According to DFT (r2SCAN), TaNb2Mo3 in P4/mmm, No. 123 has an intensity reflection coefficient at 450 nm of 55 %, an intensity reflection coefficient at 550 nm of 52 %, an intensity reflection coefficient at 633 nm of 56 % and an intensity reflection coefficient at 650 nm of 58 %.

According to r2SCAN+rVV10, Ge2SeI2 in R-3m, No. 166 has an electron effective mass m* of 0.31 m₀.

At the DFT (r2SCAN) level, BaRh5As2 in Immm, No. 71 shows an intensity reflection coefficient at 450 nm of 54 %, an intensity reflection coefficient at 550 nm of 56 %, an intensity reflection coefficient at 633 nm of 59 % and an intensity reflection coefficient at 650 nm of 59 %.

According to DFT (r2SCAN), RbZn(HSeO3)2Cl in P2/c has an absolute value of eQV_zz/h at the zinc nucleus of 8.25 MHz, a highest ν_NQR(Zn) of 2.24 MHz, a principal EFG component Vzz at the H site of 2.84 ×10²¹ V/m², an asymmetry parameter η of the H EFG tensor of 0.14, an absolute value of eQV_zz/h at the hydrogen nucleus of 0.196 MHz and a highest ν_NQR(H) of 0.154 MHz.

At the r2SCAN+rVV10 shifted to the HSE06 gap level, Cs2Sr3I8 in C2/m shows a zero-frequency electronic refractive index of 1.75, an ε∞ of 3.05, a n(589 nm) of 1.79, a long-wavelength birefringence of 0.004, a Δn at 589 nm of 0.004 and an Abbe no. of 26.

According to DFT (r2SCAN), La2Pd2Ga in Immm, No. 71 has a heat of formation of -0.85 eV/atom.

According to DFT (r2SCAN), MnFeIrGe in Pmn2_1, No. 31 has a mean Bader charge on manganese atoms of 0.75 e, a mean Bader charge on iron atoms of 0.27 e, a mean Bader charge on iridium atoms of -1.21 e and a mean Bader charge on germanium atoms of 0.19 e.

According to r2SCAN shifted to the HSE06 gap, Zn2Ti3O8 in P6_3mc, No. 186 has a refractive index perpendicular to the c axis at 589 nm of 2.34 and a refractive index along the c axis at 589 nm of 2.12.

At the DFT (r2SCAN) level, MgNb2Rh3 in P4/mmm, No. 123 shows a heat of formation of -0.48 eV/atom.

According to DFT (r2SCAN), BaCa5Zn6 in Cmmm (remark: metallic, and in good metals electrons carry most of the heat) has a ratio of bulk to shear moduli (K/G) of 1.71, a longitudinal wave speed cL of 3.88 km/s, a transverse sound velocity of 2.22 km/s, a Debye sound velocity vD of 2.47 km/s, a Debye temp. of 248 K and a theoretical minimum κL of 0.53 W m⁻¹ K⁻¹.

According to DFT (r2SCAN), TiNb6V in Cmmm, No. 65 has a L* (CIELAB colour) of 79, a redness (a*) of 1, a CIE 1976 b* coordinate of 2 and a metric chroma C*ab of 2.

According to DFT (r2SCAN), Hf2Mn2Al in P4/mbm, No. 127 has a Hf 5d PDOS at EF (states/eV/Hf atom) of 0.74, a Mn 3d PDOS at EF (states/eV/Mn atom) of 0.45 and an Al 3p PDOS at EF (states/eV/Al atom) of 0.29.

At the DFT (r2SCAN) level, CuIn3Sn in C2/m, No. 12 shows an optical dielectric constant (real part, 633 nm) of -32 and an ε2 at 633 nm of 23.

According to DFT (r2SCAN), Zr3Fe2Si4 in C2/m, No. 12 has a d ln μ/d ln V of the magnetic moment μ of 2.68 and a bulk modulus of 146 GPa.

At the DFT (r2SCAN) level, Ti6VGa in Amm2, No. 38 shows a mean Bader charge on titanium atoms of 0.45 e, a mean Bader charge on vanadium atoms of -1.00 e and a mean Bader charge on gallium atoms of -1.68 e.

According to r2SCAN+rVV10 shifted to the HSE06 gap, C4H12ORe in C2/c, No. 15 has an energy at which direct absorption first reaches 1 per micrometre of 3.39 eV, a calculated absorption onset relative to the band gap of 0.05 eV, an energy at which direct absorption first reaches 10 per micrometre of 5.77 eV, a direct optical absorption coefficient α at λ = 589 nm of 0.00 per μm and a photovoltaic efficiency limit of a 0.5 μm film from direct optical transitions of 0.5 %.

According to DFT (r2SCAN), Mn3S4 in P-1, No. 2 has a ratio of bulk to shear moduli (K/G) of 1.76, a longitudinal wave speed cL of 5.11 km/s, a transverse sound velocity of 2.91 km/s, a Debye sound velocity vD of 3.23 km/s, a Debye temp. of 365 K and a theoretical minimum κL of 0.88 W m⁻¹ K⁻¹.

At the r2SCAN+rVV10 level, FrBeCl3 in C2/m shows a heat of formation of -2.02 eV/atom.

According to r2SCAN+rVV10, C16H13N3O2 in P-1, No. 2 has a hole mass mh at 15 degrees from [1−10] of 7.1 m₀ and a valence-band hole effective mass at an angle of 24° to the reciprocal axis a* of 28 m₀.

At the DFT (r2SCAN) level, Co3GaC in Pm-3m, No. 221 shows a magnetic moment per atom of 0.58 Bohr magnetons per atom.

At the DFT (r2SCAN) level, Nb2Cr3B4 in P2_1/c, No. 14 shows an average interband contribution to Im(ε) in the 800–2500 nm range of 49.

At the r2SCAN+rVV10 level, Ta2VTe2Se4 in P3m1, No. 156 shows a magnetic moment per atom of 0.29 Bohr magnetons per atom.

According to DFT (r2SCAN), BaZn2As2 in P-3m1, No. 164 has an E above hull of 39 meV/atom, a crystal binding energy relative to isolated atoms of 2.94 eV/atom and a crystal density of 5.76 g/cm^3.

According to DFT (r2SCAN), Rb2KZrOF5 in I4mm, No. 107 has an occupation n_4p per Rb atom of 6.0, an occupied Rb 4p band center relative to the valence band maximum of -9.06 eV, an occupation n_3p per K atom of 6.0, an occupied K 3p band center relative to the valence band maximum of -10.62 eV, an occupation n_4d per Zr atom of 1.7 and an occupied Zr 4d band center relative to the valence band maximum of -2.81 eV.